Calculated properties

| crystal | system | method | remark | quadrupole coupling C_Q of ⁷¹Ga [MHz] |
|---|---|---|---|---|
| In-Ga-Zn oxide (amorphous, 2:1:3 metal atomic ratio) | Ga atom (bonded to 4 O at 1.83 to 1.87 Å), defect-free, quenched sample 1 | LAK on r2SCAN geometries | such values missed their lab check; a learned potential made the glass | 11.8 |